At the r2SCAN+rVV10 level, the reaction O-H* + MnCp2 → O-Mn(C5H5)* + CpH (first ligand exchange) on hydroxylated α-Al2O3(0001), with 15.3 bridging OH per nm² (1.37 nm² cell) (remark: the saddle covers only a later part of the step) shows a Bader charge of the reacting Mn atom at the transition state of 1.41 e.